First-principles data

Au_Ta in TaN (P-62m) (most favorable crystallographically distinct site, rich conditions limited only by the pure elements or spontaneous vacancies, no other intermetallics or compounds included) was studied in optB86b-vdW on r²SCAN geometries (remark: not checked against measurements; may not be converged with the cell's size), where its solution energy of Au under Ta-rich conditions, relative to bulk Au equals 4.97 eV and its solution energy of Au under N-rich conditions, relative to bulk Au equals 2.29 eV. Within HSE06 on r²SCAN geometries, interstitially incorporated Ru in amorphous La2O3 (q = +4, EF = Eg/2 above the VBM, average of the lowest-energy sites of all cells) (remark: not checked against measurements; a learned potential made the glass; the glass settled further in some cells) is found to have a solution energy referenced to the isolated Ru atom of -4.20 eV. Ir on N's site in HfN (Fm-3m) was studied in RPBE on r²SCAN geometries (remark: not checked against measurements), where its dissolution energy of Ir with bulk Ir and N2 as reference states equals 5.74 eV. Within RPBE on r²SCAN geometries, Ru_Rh in RhAl (Pm-3m) (remark: not checked against measurements) is found to have a solution energy of Ru relative to bulk Ru and bulk Rh of 0.34 eV. Sb on Pd's site in Pd2Si (P-62m) (the lowest of the inequivalent sites, rich limits set by the pure elements or spontaneous vacancies, ignoring other compounds) was studied in RPBE on r²SCAN geometries (remark: not checked against measurements), where its solution energy of Sb under Pd-rich conditions, relative to bulk Sb equals 1.73 eV and its solution energy of Sb under Si-rich conditions, relative to bulk Sb equals 0.74 eV. Within r2SCAN meta-GGA, Li_i in Nb2N (P-31m) (remark: not checked against measurements) is found to have an E_sol(Li) vs. bulk Li of 3.71 eV. Within r²SCAN+rVV10 on rescaled r²SCAN geometries, the C–vacancy complex in Re (P63/mmc) (carbon uptake from CH4 with H2 evolution, at a site bordered by 5 Re, counting the cost of creating the vacancy) (remark: not checked against measurements) is found to have a solution energy E_sol excluding zero-point energy of 4.18 eV and a heat of solution with the ZPE correction calculated in r2SCAN of 3.63 eV. C_i in HfB2 (P6/mmm) (lowest-energy site, C coordinated by 2 B, relative to C in diamond) was studied in PBEsol on rescaled r²SCAN geometries (remark: not checked against measurements), where its solution energy E_sol excluding zero-point energy equals 5.30 eV. One Kr atom in amorphous-phase ZrSiO4 (most favorable site in one cell, center to nearest glass atom 2.75 Å before insertion, shortest contact after insertion 2.93 Å for Kr–O) was studied in r²SCAN on r²SCAN+rVV10 geometries (remark: not checked against measurements; a learned potential made the glass), where its incorporation energy relative to the isolated gas species (negative if bound) equals 0.30 eV. Sb_Ti in Ti3SiC2 (P63/mmc) (most stable of the symmetry-inequivalent sites) was studied in r2SCAN meta-GGA (remark: not checked against measurements), where its solution energy of Sb relative to bulk Sb and bulk Ti equals 5.82 eV. He trapped at a vacancy of Al in CoAl (Pm-3m) (He next to 8 Co and 6 Al, including the vacancy's formation, He taken from He gas, removed Al referred to the pure element) was studied in r2SCAN meta-GGA (remark: not checked against measurements; run without spin, though r2SCAN would give the crystal moments), where its solution energy E_sol excluding zero-point energy equals 5.29 eV and its ZPE-corrected solution energy equals 5.38 eV. Mo_i in HfC (Fm-3m) was studied in PBEsol on r²SCAN geometries (remark: not checked against measurements), where its E_sol(Mo) vs. bulk Mo equals 9.97 eV. C_i in Ta2N (P-31m) (most stable site, C takes a site of N and pushes that atom out, C next to 6 Ta, host N displaced off the lattice sites, C taken from diamond) was studied in r2SCAN meta-GGA (remark: not checked against measurements; the lowest interstitial has a host atom off its site, which may take a high barrier to reach; in the undisturbed crystal it would dissolve less, bind to vacancies more strongly and perhaps move faster), where its solution energy E_sol excluding zero-point energy equals -0.35 eV. Within optB86b-vdW on r²SCAN geometries, Nb on Au's site in AuAl2 (Fm-3m) (rich limits set by the pure elements or spontaneous vacancies, ignoring other compounds) (remark: not checked against measurements) is found to have a solution energy of Nb under Au-rich conditions, relative to bulk Nb of 3.74 eV and a solution energy of Nb under Al-rich conditions, relative to bulk Nb of 2.41 eV. Within PBEsol on rescaled r²SCAN geometries, F_i in MoSi2 (I4/mmm) (preferred site, F from HF with H2 evolution) (remark: not checked against measurements) is found to have a solution energy E_sol excluding zero-point energy of 5.33 eV and a heat of solution with the ZPE correction calculated in r2SCAN of 5.29 eV. One CH4 molecule in amorphous-phase As2Se3 (most favorable site in one cell, center to nearest glass atom 3.05 Å before insertion, shortest contact after insertion 2.98 Å for H–As) was studied in r²SCAN+rVV10 (remark: not checked against measurements; a learned potential made the glass), where its incorporation energy relative to the isolated gas species (negative if bound) equals -0.19 eV and its zero-point energy (ZPE) contribution to the energy of solution equals 0.05 eV. Al_Ni in Ni2Si (Pnma) (most favorable crystallographically distinct site, rich conditions limited only by the pure elements or spontaneous vacancies, no other intermetallics or compounds included) was studied in PBEsol on r²SCAN geometries (remark: not checked against measurements), where its solution energy of Al under Ni-rich conditions, relative to bulk Al equals 0.85 eV and its solution energy of Al under Si-rich conditions, relative to bulk Al equals -0.09 eV. In_Si in TiSi (Pnma) was studied in RPBE on r²SCAN geometries (remark: not checked against measurements), where its solution energy of In relative to bulk In and bulk Si equals 2.36 eV. interstitially incorporated W in amorphous LaAlO3 (q = +2, EF = Eg/2 above the VBM, average of the lowest-energy sites of all cells) was studied in HSE06 on r²SCAN geometries (remark: not checked against measurements; a learned potential made the glass), where its solution energy referenced to the isolated W atom equals -5.08 eV. Within HSE06 on r²SCAN geometries, an extra La atom in densified amorphous SiO2 (q = +2, EF = Eg/2 above the VBM, average of the lowest-energy sites of all cells) (remark: not checked against measurements; the glass is a bond-switching model) is found to have a solution energy referenced to the isolated La atom of -4.94 eV. Ga_i in RuSi (Pm-3m) was studied in PBEsol on r²SCAN geometries (remark: not checked against measurements; it pushes an atom of Si off its site), where its E_sol(Ga) vs. bulk Ga equals 6.65 eV. Nb_Si in Mo3Si (Pm-3n) was studied in PBEsol on r²SCAN geometries (remark: not checked against measurements), where its solution energy of Nb relative to bulk Nb and bulk Si equals 2.43 eV. Within RPBE on r²SCAN geometries, Sb_Al in RuAl (Pm-3m) (remark: not checked against measurements) is found to have a solution energy of Sb relative to bulk Sb and bulk Al of 1.07 eV. Interstitial Mg in Ta4N5 (I4/m) was studied in PBEsol on r²SCAN geometries (remark: not checked against measurements), where its E_sol(Mg) vs. bulk Mg equals -0.45 eV. interstitially incorporated K in amorphous Cu50Zr50 (relaxation started from the biggest holes in the network, averaged over sites) was studied in r2SCAN meta-GGA (remark: not checked against measurements; a learned potential made the glass), where its E_sol vs. bulk K equals 3.72 eV and its solution energy at the saddle point of the lowest-barrier hop, relative to bulk K equals 4.66 eV. Fe_i in ZrSi2 (Cmcm) was studied in RPBE on r²SCAN geometries (remark: not checked against measurements), where its E_sol(Fe) vs. bulk Fe equals -0.93 eV. interstitially incorporated Co in amorphous ZrSiO4 (in the 0 charge state, mean over the most stable site of each cell) was studied in PBEsol on r²SCAN geometries (remark: not checked against measurements; a learned potential made the glass; an electronic state is unsure), where its E_sol vs. bulk Co equals 2.31 eV and its solution energy referenced to the isolated Co atom equals -3.51 eV. Within r2SCAN meta-GGA, Ir on Ru's site in RuTi (Pm-3m) (remark: not checked against measurements) is found to have a solution energy of Ir relative to bulk Ir and bulk Ru of -0.44 eV. O trapped at a vacancy of C in Mo2C (Pbcn) (O next to 6 Mo, including the vacancy's formation, O taken from H2O with release of H2, removed C referred to the pure element) was studied in RPBE on rescaled r²SCAN geometries (remark: not checked against measurements), where its solution energy E_sol excluding zero-point energy equals 2.21 eV and its heat of solution with the ZPE correction calculated in r2SCAN equals 1.98 eV. Within RPBE on r²SCAN geometries, Zn on Al's site in Mo3Al (Pm-3n) (rich limits set by the pure elements or spontaneous vacancies, ignoring other compounds) (remark: not checked against measurements) is found to have a solution energy of Zn under Mo-rich conditions, relative to bulk Zn of 0.06 eV and a solution energy of Zn under Al-rich conditions, relative to bulk Zn of 0.98 eV. One He atom in amorphous La2O3 (at one cell's lowest site, centred 2.68 Å from the nearest atom of the undisturbed glass, closest contact He to O 2.75 Å) was studied in r²SCAN on r²SCAN+rVV10 geometries (remark: not checked against measurements; a learned potential made the glass), where its incorporation energy relative to the isolated gas species (negative if bound) equals 0.17 eV. Within DD-PBE0 on r²SCAN geometries, interstitially incorporated Ni in amorphous LaAlO3 (in the 0 charge state, mean over the most stable site of each cell) (remark: not checked against measurements; a learned potential made the glass) is found to have a solution energy referenced to the isolated Ni atom of -1.72 eV.